{"formula": "GaAg14Ge", "sg": "Amm2", "xc": "DFT (r2SCAN)", "lattice parameter a [Å]": 9.394, "lattice constant b [Å]": 5.883, "lattice parameter c [Å]": 9.996}